Computed values

crystal & space group & method & formation energy [eV/atom] \\
\hline
CoMnPN3 & Cm & r2SCAN+rVV10 & -0.50 \\